a (1 0 1)-oriented Ti3Nb2Ru5 surface [P4/mmm] (12.0 Å thick film) was studied in r2SCAN+SOC, where its calculated band gap equals 0.0 eV.